At the RPBE on r2SCAN+rVV10 geometries level, a shorted FeCAP made of (001)-oriented Pca21 HfO2 and (111)-oriented, titanium-terminated TiN electrodes (8 cation planes thick, rock-salt TiN strained to fit the film, abrupt single-domain model, polarization counted from cubic fluorite, with 1 O added for each outermost cation at its top interface) (remark: not checked against measurements) shows a change in mean electron barrier of both interfaces on polarization reversal (Pup − P_down) of -0.41 eV and an energy asymmetry between the polar states, E(Pup) − E(P_down) of -0.39 J/m2.
At the PBEsol on r2SCAN+rVV10 geometries level, a shorted FeCAP made of (001)-oriented Pca21 Hf0.5Zr0.5O2 and (111)-oriented, titanium-terminated TiN electrodes (8 cation planes thick, ordered alloy, rock-salt TiN strained to fit the film, single domain, polarization counted from cubic fluorite, with Sn in place of all the outermost cations at its top interface) (remark: not checked against measurements; an interface reacted) shows a change in mean electron barrier of both interfaces on polarization reversal (Pup − P_down) of -0.21 eV and an energy asymmetry between the polar states, E(Pup) − E(P_down) of -1.02 J/m2.
At the RPBE on r2SCAN+rVV10 geometries level, a shorted capacitor of polar (Pca21) Hf0.5Zr0.5O2 (111) between Ir(111) electrodes (6 cation planes thick, ordered alloy, fcc Ir strained to fit the film, abrupt single-domain model, polarization counted from cubic fluorite, with 1/2 O added and 1/2 H added for each outermost cation at its top interface) (remark: not checked against measurements) shows a change in mean electron barrier of both interfaces on polarization reversal (Pup − P_down) of 0.11 eV and an energy asymmetry between the polar states, E(Pup) − E(P_down) of -0.14 J/m2.
According to PBEsol on r2SCAN+rVV10 geometries, a zero-bias MIM junction of FE ZrO2(001) (Pca2_1) with W(110) on both sides (8 cation planes thick, bcc W strained to fit the film, abrupt single-domain model, polarization counted from cubic fluorite, with 1 O removed for each outermost cation at its top interface) (remark: not checked against measurements) has a change in mean electron barrier of both interfaces on polarization reversal (Pup − P_down) of -0.57 eV and an energy asymmetry between the polar states, E(Pup) − E(P_down) of 0.37 J/m2.
At the PBEsol on r2SCAN+rVV10 geometries level, a wurtzite-phase AlN(0001) layer between two platinum (111) contacts held at the same potential (8 cation planes thick, fcc Pt strained to fit the film, abrupt single-domain model, with 2/3 N added for each outermost cation at its top interface) (remark: not checked against measurements; an electrode reconstructed) shows a change in mean electron barrier of both interfaces on polarization reversal (Pup − P_down) of -0.24 eV and an energy asymmetry between the polar states, E(Pup) − E(P_down) of -0.94 J/m2.
At the RPBE on r2SCAN+rVV10 geometries level, a shorted capacitor of wurtzite Al0.67Sc0.33N (0001) on Mo(110) and under Ru(0001) (8 cation planes thick, ordered alloy with zigzag chains of the rarer cation, bcc Mo and hcp Ru strained to fit the film, abrupt single-domain model) (remark: not checked against measurements) shows a change in mean electron barrier of both interfaces on polarization reversal (Pup − P_down) of -0.10 eV.
According to TASK on r2SCAN+rVV10 geometries, a capacitor at V = 0 (film: wurtzite Al0.67Sc0.33N (0001), both electrodes: TiN (111) with Ti termination) (8 cation planes thick, ordered alloy with zigzag chains of the rarer cation, rock-salt TiN strained to fit the film, abrupt single-domain model, with Sc in place of all the outermost cations at its top interface) (remark: not checked against measurements; the electrode is strained by up to 5.6%; carriers spilled into the film in r2SCAN+rVV10, so barriers and fields reflect a pinned band edge, not the interface) has a change in mean electron barrier of both interfaces on polarization reversal (Pup − P_down) of 0.53 eV.
According to r2SCAN+rVV10, a wurtzite-phase Al0.67Sc0.33N(0001) layer between two molybdenum (110) contacts held at the same potential (8 cation planes thick, ordered alloy with zigzag chains of the rarer cation, bcc Mo strained to fit the film, single domain, with Mg in place of all the outermost cations at its top interface) (remark: not checked against measurements; an interface reacted) has a change in mean electron barrier of both interfaces on polarization reversal (Pup − P_down) of -0.59 eV, an energy asymmetry between the polar states, E(Pup) − E(P_down) of 0.98 J/m2 and a first-order offset voltage applied to the top electrode to make Pup and P_down equally stable of -0.47 V.